Computed values

In on Si's site with added H near the interface of pseudomorphic Si0.75Ge0.25 on Si(001), 3.4 Å into the Si0.75Ge0.25 from interface 1 by HSE06 (remark: one site in one model; not checked against measurements) -> H dissociation energy to an interstitial site 8.3 Å into Si0.75Ge0.25, E_F at E_V of Si0.75Ge0.25 (positive if bound) 1.01 eV, H binding energy, interstitial reference 8.3 Å into the Si0.75Ge0.25 (positive = bound), E_F at the Si0.75Ge0.25 midgap 1.01 eV, binding energy (positive if bound) relative to interstitial H 8.3 Å into the Si0.75Ge0.25, Fermi level at the CBM of Si0.75Ge0.25 0.11 eV